Simulation summary

Q: What does rigid-ion Morse (force field) give for CoNiO2 (R-3m) (-1.2% biaxial strain in the (0001) plane)?
A: The volume is 9.2 Å³ per atom.

Task: estimate the PBE result for ZrW3TiC5 (R3m) (biaxially strained by -1.2% in the (0001) plane).
Answer: theoretical band gap 0.00 eV